{"formula": "AlGaP2", "sg": "P3m1", "case": "(11-20) surface, 9.7 Å film", "xc": "MS2", "ionization potential [eV]": 5.87}
{"formula": "ZrS₂", "case": "As replacing S (AsS) in a sheet, under +1% of biaxial strain in its plane, 12.5% As", "xc": "DFT-PBE", "work function [eV]": 6.15}
{"formula": "rock salt ScSe (001) surface", "sg": "Fm-3m, #225", "case": "16.2 Å film", "xc": "DFT-r2SCAN", "work function [eV]": 3.15}
{"formula": "NiZn", "case": "film, in (110) orientation,, about 8 Å thick, with Pt for the outermost Zn", "xc": "DFT-PBEsol", "remark": "doubtful", "density of states within about 0.2 eV of the Fermi level [states/eV per atom]": 1.215, "spin polarisation near the Fermi level [%]": -24.01}
{"formula": "IrCoAl2", "sg": "Fm-3m", "case": "(110) surface, 8.3 Å film", "xc": "DFT-PBE", "density of states within about 0.2 eV of the Fermi level [states/eV per atom]": 0.612}
{"formula": "rock-salt TaC", "sg": "Fm-3m", "case": "B substituting for C, 1 in 16", "xc": "DFT-PBE", "substitution energy [eV]": 0.14}
{"formula": "MgZnO₂ (010) surface", "sg": "C2/m, #12", "case": "6.0 Å film", "xc": "vdW-DF-cx", "ionization potential [eV]": 4.60}
{"formula": "Al₂Cu", "sg": "P-3m1, #164", "case": "Au replacing Cu (AuCu), under +2% of biaxial strain in the (0001) plane ({111} on the underlying cubic axes), 1 in 9", "xc": "PET-OMAD-S (machine-learned potential)", "substitution energy [eV]": -0.51}